DFT results

Within r2SCAN meta-GGA, NiAs-type SnAu(21-30) is found to have a surface energy of 0.68 J m-2.

Within r2SCAN+U, ilmenite-type manganese metastannate(0001) is found to have a surface energy of 0.75 J m-2.

Within r2SCAN+rVV10, GaFe<sub>2</sub>AgTe<sub>4</sub>(112) in I-42m is found to have a surface energy of 0.47 J m-2.

Within DFT (PBEsol), Ca<sub>5</sub>Sb<sub>3</sub>(10-12) in P6<sub>3</sub>/mcm is found to have a surface energy of 0.58 J m-2.